Calculated properties

[PBE+D3(BJ)] ScTaSe2Te2 (P-6m2), on the lattice of ScVSe2Te2: density of states within about 0.2 eV of the Fermi level = 0.849 states/eV per atom
[WC] WTi (Imma): density of states within about 0.2 eV of the Fermi level = 1.185 states/eV per atom, mean Fermi velocity = 3.395 10⁵ m/s
[DFT (r2SCAN)] SiGa (P63mc): density of states within about 0.2 eV of the Fermi level = 0.383 states/eV per atom, mean Fermi velocity = 9.064 10⁵ m/s
[DFT (PBE)] Ba2RuSnO6 (P4/mmm): density of states within about 0.2 eV of the Fermi level = 0.330 states/eV per atom, spin polarisation near the Fermi level = -21.36 %, largest spin moment on one atom = 1.294 μB
[DFT (PBE)] TiSi (Cmmm), -1.2% uniaxial strain along [001]: density of states within about 0.2 eV of the Fermi level = 0.606 states/eV per atom, mean Fermi velocity = 4.407 10⁵ m/s, energy relative to the unstrained cell = 1.138 meV/atom, uniaxial stress, positive in tension = -1.912 GPa
[DFT (r2SCAN)] PrN (Fm-3m): density of states within about 0.2 eV of the Fermi level = 2.045 states/eV per atom, mean Fermi velocity = 0.426 10⁵ m/s, spin polarisation near the Fermi level = 97.54 %, largest spin moment on one atom = 1.841 μB
[r2SCAN+rVV10] Ni3Ga2Sn2 (Cm): density of states within about 0.2 eV of the Fermi level = 0.455 states/eV per atom
[PBE+D3(BJ)] TiMoS4 (P-6m2), +1.5% biaxial strain in the (0001) plane (remark: doubtful): density of states within about 0.2 eV of the Fermi level = 0.236 states/eV per atom